First-principles data

crystal  case  theory  remark  result
thermal ALD of TiSi2 on Si-terminated C54-TiSi2(111) from Ti(N(CH3)2)3Cp, then SiH2Cl2  doses: 10 Pa for 2 s then 100 Pa for 10 s, with 5 s purges  a mean-field microkinetic model on RPBE//rev-vdW-DF2 (worse than guessing on published processes)  this model missed its lab check; the model has no sink for the precursor's carbon, so any that stays limits growth; saturation is unsure, as dense layers rebuild the surface; no growth of TiSi2; that may be false, as this functional puts deposition too far uphill; not yet steady  net Si loading per cycle at T = 200 °C 0.00 atoms/nm²; net Ti loading per cycle at T = 200 °C 0.00 atoms/nm²
thermal ALD of TaSi2 on Si-terminated TaSi2(10-12) from Ta((CH3)3CN)(N(CH3)2)3, then SiCl4, then H2  doses: 10 Pa for 2 s then 100 Pa for 10 s then 100 Pa for 10 s, with 5 s purges  a mean-field microkinetic model on RPBE//rev-vdW-DF2 (worse than guessing on published processes)  this model missed its lab check; growth from the precursor alone may be false; the model has no sink for the precursor's carbon, so any that stays limits growth; saturation is unsure, as dense layers rebuild the surface; no growth of TaSi2; that may be false, as this functional puts deposition too far uphill  net Si loading per cycle at T = 400 °C 0.00 atoms/nm²; net Ta loading per cycle at T = 400 °C 0.00 atoms/nm²